near-interface oxygen vacancy in a-Al<sub>2</sub>O<sub>3</sub>/a-In<sub>3</sub>GaZn<sub>2</sub>O<sub>8</sub>, 4.2 Å into the amorphous Al2O3 from interface 1, at a site bonded to 3 Al by r2SCAN (remark: one site in one model; shallow levels aren't counted; a lower structure may be missing) -> q for E<sub>VBM</sub> ≤ E<sub>F</sub> ≤ E<sub>CBM</sub> in a-In<sub>3</sub>GaZn<sub>2</sub>O<sub>8</sub> 2 e
extra H atom at an interstitial site near the amorphous HfO<sub>2</sub>/amorphous In<sub>3</sub>GaZn<sub>2</sub>O<sub>8</sub> interface, 7.0 Å into the amorphous In3GaZn2O8 from interface 2, bonded to 1 O at charge +1, bonded to 2 In at charge -1 by r2SCAN (remark: one site in one model; shallow levels aren't counted) -> q for E<sub>VBM</sub> ≤ E<sub>F</sub> ≤ E<sub>CBM</sub> in a-In<sub>3</sub>GaZn<sub>2</sub>O<sub>8</sub> 1 e